anatase TiO2(001) hydroxylated to 4.7 terminal OH groups/nm², Cl atom (bonded to Si; accepting an H bond from O) of intact adsorbed SiH2Cl2, surface concentration Γ = 0.78 nm⁻²
functional: r²SCAN ΔSCF on r²SCAN+rVV10 geometries
remark: not checked against measurements; the real surface's full reconstruction is left out; partly dissociated, with a bond stretched by over 18%
core-level Cl 2p3/2 binding-energy shift (relative to Cl bonded to Si in gaseous SiH2Cl2): -1.10 eV
initial-state part of the Cl 2p3/2 shift (relative to Cl bonded to Si in gaseous SiH2Cl2): 0.32 eV
final-state (screening) part of the Cl 2p3/2 shift (relative to Cl bonded to Si in gaseous SiH2Cl2): -1.42 eV

(0001) face of ruthenium with 25% of its hcp hollows filled by oxygen in a 2×2 superstructure, Cl atom (in Cl4W; bonded to W, and to Ru of the surface) of reacted WCl6 (split into Cl4W (on O and Ru) and 2 × Cl (on Ru)), surface concentration Γ = 0.99 nm⁻²
functional: r²SCAN ΔSCF on r²SCAN+rVV10 geometries
remark: not checked against measurements; other products may be lower
core-level Cl 2p3/2 binding-energy shift (relative to Cl bonded to W in gaseous WCl6, after adding the adsorbate-free surface's work function): -1.42 eV
initial-state part of the Cl 2p3/2 shift (relative to Cl bonded to W in gaseous WCl6, after adding the adsorbate-free surface's work function): 0.69 eV
final-state (screening) part of the Cl 2p3/2 shift (relative to Cl bonded to W in gaseous WCl6, after adding the adsorbate-free surface's work function): -2.11 eV

uncovered (111) face of nickel, Cl atom (bonded to 3 Ni of the surface) of the adsorbed product of the step MoCl5 → MoCl4* + Cl*, surface concentration Γ = 1.20 nm⁻²
functional: PBEsol ΔSCF on r²SCAN+rVV10 geometries
remark: not checked against measurements; the product may have lower forms
core-level Cl 2p3/2 binding-energy shift (relative to Cl bonded to H in gaseous HCl, after adding the adsorbate-free surface's work function): -3.55 eV

bare Ta(110), Cl atom (bonded to Si, and to 3 Ta of the surface) of intact adsorbed SiMe3Cl, coverage 0.81 per nm²
functional: r²SCAN ΔSCF on r²SCAN+rVV10 geometries
remark: not checked against measurements; at best metastable, as a reacted form is lower
core-level Cl 2p3/2 binding-energy shift (relative to Cl bonded to Si in gaseous SiMe3Cl, after adding the adsorbate-free surface's work function): 0.53 eV
initial-state part of the Cl 2p3/2 shift (relative to Cl bonded to Si in gaseous SiMe3Cl, after adding the adsorbate-free surface's work function): 3.61 eV
final-state (screening) part of the Cl 2p3/2 shift (relative to Cl bonded to Si in gaseous SiMe3Cl, after adding the adsorbate-free surface's work function): -3.08 eV

bare, unpassivated (-111) surface of the monoclinic polymorph of HfO2, Cl atom (in Cl4Nb; bonded to Nb, and to Hf of the surface; one of 3 alike) of reacted NbCl5 (split into Cl4Nb (on Hf and O) and Cl (on Hf)), surface concentration Γ = 0.76 nm⁻²
functional: PBEsol ΔSCF on r²SCAN+rVV10 geometries
remark: not checked against measurements; other products may be lower
core-level Cl 2p3/2 binding-energy shift (relative to Cl bonded to Nb in gaseous NbCl5, a mean over 5 such atoms): -1.89 eV

a-InGaZnO4 (6.9 OH/nm²), Cl atom (in BClHO; bonded to B; accepting an H bond from O) of the adsorbed product of the step O-BCl2* + H2O → O-BCl(OH)* + HCl (earlier: BCl3 binds at O-H and loses Cl as HCl), surface concentration Γ = 0.86 nm⁻²
functional: HSE06 ΔSCF on r²SCAN+rVV10 geometries
remark: not checked against measurements; one small patch, and a learned potential made the glass; the surface is metastable, as it has a lower form; the product may have lower forms
core-level Cl 2p3/2 binding-energy shift (relative to Cl bonded to B in gaseous BCl3): -2.55 eV

ZnO(0001) (wurtzite, hydroxylated, 5.6 bridging OH/nm²), Cl atom (bonded to 2 F, and to O of the surface) of intact adsorbed ClF3, surface concentration Γ = 0.92 nm⁻²
functional: HSE06 ΔSCF on r²SCAN+rVV10 geometries
remark: not checked against measurements; the slab has an unscreened polarization field; partly dissociated, with a bond stretched by over 18%; at best metastable, as a reacted form is lower; a bond of the surface opens; less sure, as electrons probably drifted into a level that the hole pulls down
core-level Cl 2p3/2 binding-energy shift (relative to Cl bonded to 3 F in gaseous ClF3): -5.88 eV

OH/H-terminated Si(100)-(2×1) (one of each per dimer, all OH on the same side of the dimer row), Cl atom (bonded to Sn; Cl-Sn 2.34 Å) of intact adsorbed SnCl4, surface concentration Γ = 0.85 nm⁻²
functional: HSE06 ΔSCF on r²SCAN+rVV10 geometries
remark: not checked against measurements; the surface is metastable, as it has a lower form; at best metastable, as a reacted form is lower; less sure, as electrons probably drifted into a level that the hole pulls down
core-level Cl 2p3/2 binding-energy shift (relative to Cl bonded to Sn in gaseous SnCl4): -2.85 eV

uncovered (110) face of molybdenum, Cl atom (in Cl2W; bonded to W) of reacted WCl6 (split into Cl2W (on Mo) and 4 × Cl (on Mo)), surface concentration Γ = 0.89 nm⁻²
functional: RPBE ΔSCF on r²SCAN+rVV10 geometries
remark: not checked against measurements; other products may be lower
core-level Cl 2p3/2 binding-energy shift (relative to Cl bonded to W in gaseous WCl6, after adding the adsorbate-free surface's work function): -2.66 eV

bare Pt(111), Cl atom (bonded to 3 Pt of the surface) of the adsorbed product of the step WCl5 → WCl4* + Cl*, coverage 0.94 per nm²
functional: r²SCAN ΔSCF on r²SCAN+rVV10 geometries
remark: not checked against measurements; the program warned about the relaxation's electronic state; the product may have lower forms
core-level Cl 2p3/2 binding-energy shift (relative to Cl bonded to H in gaseous HCl, after adding the adsorbate-free surface's work function): -3.20 eV
initial-state part of the Cl 2p3/2 shift (relative to Cl bonded to H in gaseous HCl, after adding the adsorbate-free surface's work function): 1.69 eV
final-state (screening) part of the Cl 2p3/2 shift (relative to Cl bonded to H in gaseous HCl, after adding the adsorbate-free surface's work function): -4.89 eV

gaseous phosphorus trichloride (PCl3), Cl atom (bonded to P; one of 3 alike), one molecule in free space
functional: CCSD(T) with a fixed core hole on r²SCAN+rVV10 geometries
core-level Cl 2p3/2 binding-energy shift (relative to Cl bonded to H in gaseous HCl): -0.92 eV

hydroxylated (0001) surface of α-Al2O3 with a bridging OH density of 15.3 nm⁻², Cl atom (in BCl; bonded to B) of the adsorbed product of the step O-H* + O-BCl2* → (O)2BCl* + HCl (earlier: BCl3 binds at O-H and loses Cl as HCl), surface concentration Γ = 0.73 nm⁻²
functional: HSE06 ΔSCF on r²SCAN+rVV10 geometries
remark: not checked against measurements; the product may have lower forms
core-level Cl 2p3/2 binding-energy shift (relative to Cl bonded to B in gaseous BCl3): -4.41 eV

In0.5Ga0.5As(110) (clean surface), Cl atom (bonded to Hf, and to In of the surface) of intact adsorbed HfCl4, surface concentration Γ = 0.69 nm⁻²
functional: PBEsol ΔSCF on r²SCAN+rVV10 geometries
remark: not checked against measurements; the alloy is an ordered stand-in
core-level Cl 2p3/2 binding-energy shift (relative to Cl bonded to Hf in gaseous HfCl4): -1.96 eV

pristine (10-10) facet of β-phase Si3N4, Cl atom (bonded to Si of the surface) of reacted BCl3 (split into BCl2 (on N) and Cl (on Si)), surface concentration Γ = 0.76 nm⁻²
functional: PBEsol ΔSCF on r²SCAN+rVV10 geometries
remark: not checked against measurements; other products may be lower
core-level Cl 2p3/2 binding-energy shift (relative to Cl bonded to B in gaseous BCl3): -1.59 eV

W(110), with half a layer of O in threefold hollows (2×1), Cl atom (in ClMoO2; bonded to Mo) of the adsorbed product of the step MoO2Cl2 → MoO2Cl* + Cl*, coverage 0.88 per nm²
functional: r²SCAN ΔSCF on r²SCAN+rVV10 geometries
remark: not checked against measurements; the product may have lower forms
core-level Cl 2p3/2 binding-energy shift (relative to Cl bonded to Mo in gaseous MoO2Cl2, after adding the adsorbate-free surface's work function): -3.32 eV
initial-state part of the Cl 2p3/2 shift (relative to Cl bonded to Mo in gaseous MoO2Cl2, after adding the adsorbate-free surface's work function): -0.98 eV
final-state (screening) part of the Cl 2p3/2 shift (relative to Cl bonded to Mo in gaseous MoO2Cl2, after adding the adsorbate-free surface's work function): -2.34 eV

bare, unpassivated (-111) surface of the monoclinic polymorph of ZrO2, Cl atom (bonded to Mo, and to Zr of the surface; Cl-Mo 2.59 Å, Cl-surface Zr 2.68 Å) of intact adsorbed MoOCl4, surface concentration Γ = 0.75 nm⁻²
functional: r²SCAN ΔSCF on r²SCAN+rVV10 geometries
remark: not checked against measurements; partly dissociated, with a bond stretched by over 18%
core-level Cl 2p3/2 binding-energy shift (relative to Cl bonded to Mo in gaseous MoOCl4): -2.22 eV
initial-state part of the Cl 2p3/2 shift (relative to Cl bonded to Mo in gaseous MoOCl4): -1.28 eV
final-state (screening) part of the Cl 2p3/2 shift (relative to Cl bonded to Mo in gaseous MoOCl4): -0.94 eV

(111) face of TiN with a full O adlayer, one-third H-capped, occupying the positions of the missing next N layer, Cl atom (bonded to Ta; one of 4 alike) of intact adsorbed TaCl5, surface concentration Γ = 1.08 nm⁻²
functional: r²SCAN ΔSCF on r²SCAN+rVV10 geometries
remark: not checked against measurements; an idealized termination; a bond of the surface opens
core-level Cl 2p3/2 binding-energy shift (relative to Cl bonded to Ta in gaseous TaCl5, a mean over 5 such atoms, after adding the adsorbate-free surface's work function): -3.60 eV
initial-state part of the Cl 2p3/2 shift (relative to Cl bonded to Ta in gaseous TaCl5, a mean over 5 such atoms, after adding the adsorbate-free surface's work function): -1.33 eV
final-state (screening) part of the Cl 2p3/2 shift (relative to Cl bonded to Ta in gaseous TaCl5, a mean over 5 such atoms, after adding the adsorbate-free surface's work function): -2.27 eV

MgO(100) (clean surface), Cl atom (in Cl3Si; bonded to Si, and to Mg of the surface; Cl-Si 2.07 Å, Cl-surface Mg 2.68 Å) of the adsorbed product of the step Si2Cl6 → SiCl3* + SiCl3* (SiCl3 = trichlorosilyl), surface concentration Γ = 0.71 nm⁻²
functional: PBEsol ΔSCF on r²SCAN+rVV10 geometries
remark: not checked against measurements; the product may have lower forms
core-level Cl 2p3/2 binding-energy shift (relative to Cl bonded to Si in gaseous Si2Cl6): -1.50 eV

bare Ir(111), Cl atom (bonded to In) of intact adsorbed InCl3, coverage 0.98 per nm²
functional: RPBE ΔSCF on r²SCAN+rVV10 geometries
remark: not checked against measurements; at best metastable, as a reacted form is lower; a charge-transfer final state, so the main line may lie higher
core-level Cl 2p3/2 binding-energy shift (relative to Cl bonded to In in gaseous InCl3, after adding the adsorbate-free surface's work function): -2.63 eV

RuAl(110) (clean surface), Cl atom (in Cl4Ta; bonded to Ta; one of 2 alike) of reacted TaCl5 (split into Cl4Ta (on Al and Ru) and Cl (on Al and Ru)), surface concentration Γ = 1.00 nm⁻²
functional: PBEsol ΔSCF on r²SCAN+rVV10 geometries
remark: not checked against measurements; other products may be lower
core-level Cl 2p3/2 binding-energy shift (relative to Cl bonded to Ta in gaseous TaCl5, a mean over 5 such atoms, after adding the adsorbate-free surface's work function): -2.51 eV

pristine (010) facet of β-phase Ga2O3, Cl atom (bonded to 2 Ga of the surface; one of 2 alike) of reacted SiCl4 (split into Cl2Si (on O) and 2 × Cl (on Ga)), surface concentration Γ = 0.73 nm⁻²
functional: r²SCAN ΔSCF on r²SCAN+rVV10 geometries
remark: not checked against measurements; the surface is metastable, as it has a lower form; other products may be lower
core-level Cl 2p3/2 binding-energy shift (relative to Cl bonded to Si in gaseous SiCl4): -1.31 eV
initial-state part of the Cl 2p3/2 shift (relative to Cl bonded to Si in gaseous SiCl4): 0.35 eV
final-state (screening) part of the Cl 2p3/2 shift (relative to Cl bonded to Si in gaseous SiCl4): -1.66 eV

α-cristobalite SiO2(101) slab with single (Q3) silanols at a coverage of 4.9 nm⁻², Cl atom (in Cl3HW; bonded to W; Cl-W 2.32 Å; one of 2 alike) of the adsorbed product of the step O-WCl4* + AlHMe2 → O-WHCl3* + AlMe2Cl (earlier: WCl5 binds at O-H and loses Cl as HCl), surface concentration Γ = 0.61 nm⁻²
functional: PBEsol ΔSCF on r²SCAN+rVV10 geometries
remark: not checked against measurements; the product may have lower forms
core-level Cl 2p3/2 binding-energy shift (relative to Cl bonded to H in gaseous HCl): -3.23 eV

uncovered (111) face of copper, Cl atom (bonded to Ta) of intact adsorbed TaCl5, surface concentration Γ = 1.14 nm⁻²
functional: PBEsol ΔSCF on r²SCAN+rVV10 geometries
remark: not checked against measurements; a charge-transfer final state, so the main line may lie higher
core-level Cl 2p3/2 binding-energy shift (relative to Cl bonded to Ta in gaseous TaCl5, a mean over 5 such atoms, after adding the adsorbate-free surface's work function): -2.97 eV

distorted cubic TaN(100) without adsorbates, Cl atom (bonded to Ti, and to Ta of the surface; one of 4 alike) of intact adsorbed TiCl4, surface concentration Γ = 0.65 nm⁻²
functional: PBEsol ΔSCF on r²SCAN+rVV10 geometries
remark: not checked against measurements; the thin slab distorts; the surface is metastable, as it has a lower form; the slab is probably too thin, so it may be 0.4 eV off
core-level Cl 2p3/2 binding-energy shift (relative to Cl bonded to Ti in gaseous TiCl4, after adding the adsorbate-free surface's work function): -3.13 eV

bare 4H-SiC(11-20), Cl atom (bonded to Si, and to Si of the surface) of intact adsorbed SiMe3Cl, coverage 0.93 per nm²
functional: PBEsol ΔSCF on r²SCAN+rVV10 geometries
remark: not checked against measurements; at best metastable, as a reacted form is lower
core-level Cl 2p3/2 binding-energy shift (relative to Cl bonded to Si in gaseous SiMe3Cl): 0.40 eV

p(2×2) asymmetric-dimer phase of clean Si0.5Ge0.5(100), Cl atom (bonded to Si of the surface) of reacted SiCl4 (split into Cl3Si (on Ge) and Cl (on Si)), surface concentration Γ = 0.82 nm⁻²
functional: PBEsol ΔSCF on r²SCAN+rVV10 geometries
remark: not checked against measurements; one random arrangement of the alloy; other products may be lower
core-level Cl 2p3/2 binding-energy shift (relative to Cl bonded to Si in gaseous SiCl4): -2.88 eV

zinc-blende ZnS(110), with one H2S for each top Zn, a third of them split into SH and H, Cl atom (bonded to Mo; one of 2 alike) of intact adsorbed MoO2Cl2, coverage 0.82 per nm²
functional: PBEsol ΔSCF on r²SCAN+rVV10 geometries
remark: not checked against measurements; the surface is metastable, as it has a lower form
core-level Cl 2p3/2 binding-energy shift (relative to Cl bonded to Mo in gaseous MoO2Cl2): -3.04 eV

GaAs(110) (clean surface), Cl atom (bonded to Ga of the surface) of the adsorbed product of the step TiCl4 → TiCl3* + Cl*, surface concentration Γ = 0.74 nm⁻²
functional: HSE06 ΔSCF on r²SCAN+rVV10 geometries
remark: not checked against measurements; the product may have lower forms
core-level Cl 2p3/2 binding-energy shift (relative to Cl bonded to Ti in gaseous TiCl4): -3.25 eV

bare (111) slab of bixbyite-phase In2O3, Cl atom (in Cl2HSi; bonded to Si; Cl-Si 2.11 Å) of reacted SiHCl3 (split into Cl2HSi (on O) and Cl (on In)), surface concentration Γ = 0.56 nm⁻²
functional: PBEsol ΔSCF on r²SCAN+rVV10 geometries
remark: not checked against measurements; other products may be lower
core-level Cl 2p3/2 binding-energy shift (relative to Cl bonded to Si in gaseous SiHCl3): -0.93 eV

Ge(100)-(2×1):H with H–Ge–Ge–H dimers, Cl atom (bonded to Ge of the surface; one of 2 alike) of reacted Cl2 (split into 2 × Cl (on Ge)), surface concentration Γ = 0.78 nm⁻²
functional: HSE06 ΔSCF on r²SCAN+rVV10 geometries
remark: not checked against measurements; other products may be lower
core-level Cl 2p3/2 binding-energy shift (relative to Cl bonded to Cl in gaseous Cl2): -4.73 eV

uncovered (0001) face of cobalt, Cl atom (bonded to 3 Co of the surface) of the adsorbed product of the step TaCl5 → TaCl4* + Cl*, surface concentration Γ = 1.19 nm⁻²
functional: PBEsol ΔSCF on r²SCAN+rVV10 geometries
remark: not checked against measurements; the product may have lower forms
core-level Cl 2p3/2 binding-energy shift (relative to Cl bonded to Ta in gaseous TaCl5, a mean over 5 such atoms, after adding the adsorbate-free surface's work function): -2.21 eV

hydroxylated rutile-phase SnO2(110) with 4.7 on-top OH and 4.7 bridging OH per square nanometre, Cl atom (in Cl3Ti; bonded to Ti; accepting 2 H bonds from O) of the adsorbed product of the step O-H* + TiCl4 → O-TiCl3* + HCl, surface concentration Γ = 0.78 nm⁻²
functional: r²SCAN ΔSCF on r²SCAN+rVV10 geometries
remark: not checked against measurements; the product may have lower forms
core-level Cl 2p3/2 binding-energy shift (relative to Cl bonded to Ti in gaseous TiCl4): -2.28 eV
initial-state part of the Cl 2p3/2 shift (relative to Cl bonded to Ti in gaseous TiCl4): -1.34 eV
final-state (screening) part of the Cl 2p3/2 shift (relative to Cl bonded to Ti in gaseous TiCl4): -0.94 eV